DFT results

| crystal | symmetry | case | method | result | measured |
|---|---|---|---|---|---|
| Tl₃PS₄ | I-43m | - | r2SCAN | density 5.76 g/cm³; energy above competing phases 53 meV/atom; cohesive energy 3.15 eV/atom | Tl3PS4 (K3PS4 type, Pnma): density 6.04 g/cm³ (X-ray density, X-ray diffraction) |
| Hf₄OsCu₃ | Im-3m | - | PBE | density 13.25 g/cm³; energy above competing phases 38 meV/atom; cohesive energy 5.84 eV/atom; states at Fermi level 0.85 per eV per atom | - |
| CuMo2Cl7 | P21/m | - | r²SCAN+rVV10 | density 3.48 g/cm³; energy above competing phases 42 meV/atom; cohesive energy 3.63 eV/atom | - |
| HfOs₂ | Fd-3m | - | r2SCAN | density 18.69 g/cm³; cohesive energy 7.89 eV/atom; states at Fermi level 0.936 per eV per atom | - |
| K₂NiCl₆ | Fm-3m | - | r²SCAN+rVV10 | density 2.75 g/cm³; cohesive energy 3.10 eV/atom | - |
| Rh5Be4Ge | C2/m | - | r2SCAN | density 9.21 g/cm³; cohesive energy 5.30 eV/atom; states at Fermi level 0.247 per eV per atom | - |
| Y₂GeI₂ | R-3m | - | PBE | density 4.66 g/cm³; energy above competing phases -47 meV/atom; cohesive energy 4.21 eV/atom | - |
| Sm₂Mg₃Tl | R-3m | - | r2SCAN | density 6.18 g/cm³; energy above competing phases 53 meV/atom; states at Fermi level 0.75 per eV per atom | - |
| LaVO₄ | P6₂22 | - | r2SCAN | density 3.93 g/cm³; energy above competing phases 68 meV/atom; cohesive energy 6.55 eV/atom | - |
| SrCd(SeO₄)₂ | P321 | - | r2SCAN | density 4.26 g/cm³; cohesive energy 3.92 eV/atom | - |
| PbMgTi₂O₆ | R-3 | - | r2SCAN | density 5.21 g/cm³; energy above competing phases 23 meV/atom; cohesive energy 5.96 eV/atom | - |
| Sb₂O₃ | Cmc2₁ | - | r²SCAN+D4 | density 5.54 g/cm³; energy above competing phases 17 meV/atom | Sb2O3 (phase not stated): density 5.67 g/cm³ (printed as specific gravity) |
| BiAlBr₆ | P-1 | - | PBE | density 3.69 g/cm³; energy above competing phases 10 meV/atom; cohesive energy 2.71 eV/atom | - |
| FrAtBr | Cmmm | - | r2SCAN | density 5.38 g/cm³; energy above competing phases 23 meV/atom | - |
| Na₄FeOF₄ | P-1 | - | r²SCAN+U | density 3.35 g/cm³; energy above competing phases 65 meV/atom | - |
| SrAlBO₄ | I-4 | - | r2SCAN | density 3.56 g/cm³; energy above competing phases 38 meV/atom; cohesive energy 6.37 eV/atom | - |
| ZrCl₂ | Pnma | - | r²SCAN+rVV10 | density 4.00 g/cm³; energy above competing phases 47 meV/atom; cohesive energy 4.86 eV/atom | - |
| LaOI | P4/nmm | - | r2SCAN | density 5.65 g/cm³; energy above competing phases -179 meV/atom; cohesive energy 5.75 eV/atom | - |
| CsLaYCl₇ | Cmcm | - | r²SCAN+rVV10 | density 3.54 g/cm³; cohesive energy 4.53 eV/atom | - |
| ScVCl₂F₄ | P1 | - | r²SCAN+U | density 3.11 g/cm³; energy above competing phases 95 meV/atom | - |
| LaCuSb | P63/mmc | - | r2SCAN | density 7.23 g/cm³; cohesive energy 4.36 eV/atom; states at Fermi level 0.84 per eV per atom | - |
| ZrFeP | Pnma | spin-restricted | r2SCAN | density 7.14 g/cm³; cohesive energy 5.54 eV/atom; states at Fermi level 0.734 per eV per atom | - |
| Lu₂CoIrO₆ | P2₁/c | - | r²SCAN+U | density 10.39 g/cm³; energy above competing phases 52 meV/atom | - |
| AgCuSe | Cmcm | - | r²SCAN+rVV10 | density 7.17 g/cm³; energy above competing phases 61 meV/atom; cohesive energy 3.42 eV/atom | AgCuSe (eucairite): density 7.7 g/cm³ |
| AgAuTe | Cmcm | - | r²SCAN+rVV10 | density 9.72 g/cm³; energy above competing phases 98 meV/atom; cohesive energy 3.14 eV/atom; states at Fermi level 0.10 per eV per atom | - |
| Cd(OH)2 | Pmn21 | - | r²SCAN+D3 | density 5.03 g/cm³; energy above competing phases 22 meV/atom | Cd(OH)2 (phase not stated): density 4.79 g/cm³ (288 K, listed as trigonal or amorphous) |
| Na₂CuFeO₄ | P-1 | - | r²SCAN+U | density 4.45 g/cm³; energy above competing phases 51 meV/atom | - |
| Cs₂NaCrBr₆ | P-3m1 | - | r²SCAN+rVV10 | density 4.20 g/cm³; energy above competing phases 7 meV/atom; cohesive energy 3.19 eV/atom | - |
| W₂Br₃Cl₃ | Pmmn | - | r²SCAN+U+rVV10 | density 5.36 g/cm³; energy above competing phases 22 meV/atom | - |
| K₂SnGeF₆ | Pm | - | rev-vdW-DF2 | density 3.29 g/cm³ | - |
| MnSnS₂ | Pmmn | - | r2SCAN | density 3.99 g/cm³; cohesive energy 3.82 eV/atom | - |
| Sr₂AsCl | P2₁/c | - | r2SCAN | density 3.89 g/cm³; cohesive energy 3.85 eV/atom | - |